Task: estimate the r2SCAN result for HfInH (P-6m2).
Answer: spectral reflectance R(λ) at 450 nm 43 %, spectral reflectance R(λ) at 550 nm 45 %, spectral reflectance R(λ) at 633 nm 48 % and spectral reflectance R(λ) at 650 nm 47 %

Task: estimate the r2SCAN+U result for BaNiRu2O8 (C2/m).
Answer: magnetization M 0.00 μB per atom

Q: What does r2SCAN shifted to the HSE06 gap+SOC give for Cs2ZnPb (Cmcm)?
A: The n_a(589 nm) is 2.60, the refractive index at 589 nm for light polarized along b is 3.29 and the index of refraction along c at a wavelength of 589 nm is 2.63.

Task: estimate the r2SCAN result for Ba2RhPt3As4 (P-4m2).
Answer: 4s orbital population per As atom (occupied states) 1.7, centre of gravity of the occupied As 4s states with respect to the Fermi energy -11.55 eV, 4p orbital population per As atom (occupied states) 3.7 and centre of gravity of the occupied As 4p states with respect to the Fermi energy -4.01 eV

Task: estimate the r2SCAN result for ZrTiMn4 (C2/m).
Answer: plasma frequency 1.71 eV, square root of the mean-square Fermi velocity 1.85 ×10⁵ m/s, bulk resistivity × electron mean free path 33.2 ×10⁻¹⁶ Ω m², smallest intraband plasma frequency 1.32 eV, highest plasma frequency ω_p in any direction 2.05 eV and ρ × λ (best axis) 24.0 ×10⁻¹⁶ Ω m²

Task: estimate the r2SCAN+rVV10 result for Ca2InBi2 (P63/mmc).
Answer: electric field gradient V_zz at Ca 0.53 ×10²¹ V/m², EFG asymmetry parameter η at the Ca site 0.00, absolute value of the nuclear quadrupole coupling constant of calcium 0.522 MHz, highest NQR transition frequency for Ca 0.112 MHz, electric field gradient V_zz at In 5.39 ×10²¹ V/m² and EFG asymmetry parameter η at the In site 0.00

Q: What does r2SCAN+rVV10 give for C28H28Br2N4O10Zn (P-1)?
A: The cell volume per atom is 9.8 Å³/atom.

Task: estimate the r2SCAN+U result for ScCrNbO6 (P-31c).
Answer: energy above hull (E_hull) 104 meV atom⁻¹ and crystallographic density D_x 4.76 g/cc

Task: estimate the r2SCAN result for CsGaH4 (P42/nmc).
Answer: 5p orbital population per Cs atom (occupied states) 6.0, occupied Cs 5p band centre relative to the VBM -6.33 eV, 4s orbital population per Ga atom (occupied states) 0.9, occupied Ga 4s band centre relative to the VBM -4.98 eV, 4p orbital population per Ga atom (occupied states) 2.2 and occupied Ga 4p band centre relative to the VBM -0.49 eV

Task: estimate the r2SCAN result for Zn4Ga2Al3 (P3m1).
Answer: imaginary part of the interband dielectric function at 0.5 eV 274, imaginary part of the interband dielectric function at 0.75 eV 111, imaginary part of the interband dielectric function at 1 eV 76, imaginary part of the interband dielectric function at 1.25 eV 46, imaginary part of the interband dielectric function at 1.5 eV 30 and imaginary part of the interband dielectric function at 2 eV 13

Task: estimate the r2SCAN+rVV10 result for SrInBi4 (Cmcm).
Answer: E_form -0.26 eV/atom

Q: What does r2SCAN give for Tl3Mg2US6 (C2/m)?
A: The electron DOS mass m_de is 5.4 mₑ, the conduction band effective density of states N_c at 300 K is 3.1e+20 per cm³, the spacing of the two lowest conduction bands in the spin channel of the CBM is 0.01 eV, the DOS effective mass m*_DOS (holes) is 22 mₑ, the effective density of states in the valence band at 300 K is 2.7e+21 per cm³ and the separation of the two highest valence bands in the VBM spin channel is 0.15 eV.

Q: What does r2SCAN give for BaZn3F9 (P6/mmm)?
A: The average Bader charge of Ba is 1.80 e, the average Bader charge of Zn is 1.63 e and the average Bader charge of F is -0.74 e.

Task: estimate the r2SCAN+rVV10 result for SbPoBr (P3m1).
Answer: cell volume per atom 33.7 Å³/atom

Q: What does r2SCAN give for KCu3F9 (Amm2)?
A: The Cu 3d partial density of states at the Fermi level per eV per Cu atom is 0.22 and the F 2p partial density of states at the Fermi level per eV per F atom is 0.030.

Q: What does r2SCAN+U+rVV10 give for V2O2BrCl (Pmm2)?
A: The DOS effective mass m*_DOS (holes) is 5.3 mₑ, the effective density of states in the valence band at 300 K is 3e+20 per cm³ and the separation of the two highest valence bands in the VBM spin channel is 0.11 eV.

Task: estimate the r2SCAN result for Ti3ReRh2 (P4/mmm).
Answer: imaginary part of the interband dielectric function at 3 eV 22 and imaginary part of the interband dielectric function at 5 eV 14

Task: estimate the r2SCAN result for BaLaPt8B2 (P6/mmm).
Answer: electric field gradient V_zz at Ba 21.7 ×10²¹ V/m², EFG asymmetry parameter η at the Ba site 0.00, absolute value of the nuclear quadrupole coupling constant of barium 124 MHz, highest NQR transition frequency for Ba 61.9 MHz, electric field gradient V_zz at La 18.6 ×10²¹ V/m² and EFG asymmetry parameter η at the La site 0.00

Task: estimate the r2SCAN result for Zr3Co8Ga (R3m).
Answer: 4p orbital population per Ga atom (occupied states) 2.6 and centre of gravity of the occupied Ga 4p states with respect to the Fermi energy -3.60 eV

Q: What does r2SCAN give for Pt15AlSn4 (P4/mmm)?
A: The 5p orbital population per Sn atom (occupied states) is 2.5 and the centre of gravity of the occupied Sn 5p states with respect to the Fermi energy is -5.46 eV.

Task: estimate the r2SCAN result for AuSc3O6 (P-1).
Answer: single-crystal elastic constant C24 -23.5 GPa, single-crystal elastic constant C25 18.8 GPa, single-crystal elastic constant C26 -21.5 GPa, single-crystal elastic constant C34 1.4 GPa, single-crystal elastic constant C35 41.1 GPa and single-crystal elastic constant C36 4.8 GPa

Task: estimate the r2SCAN result for NbRhGe (P-6m2).
Answer: real permittivity ε′ at 633 nm 15 and ε_2 at 633 nm 24

Task: estimate the r2SCAN+rVV10 result for Ca4Bi2S (I4/mmm).
Answer: electron DOS mass m_de 0.44 mₑ, conduction band effective density of states N_c at 300 K 7.4e+18 per cm³, energy distance from the lowest conduction band to the next 0.03 eV, hole effective mass m_h* 0.34 mₑ, DOS effective mass m*_DOS (holes) 0.43 mₑ and effective density of states in the valence band at 300 K 7e+18 per cm³

Task: estimate the r2SCAN+rVV10 result for C12H12CoN8 (P21/c).
Answer: average Bader volume of Co 9.3 Å3, average Bader volume of C 10.5 Å3, average Bader volume of N 13.0 Å3 and average Bader volume of H 4.9 Å3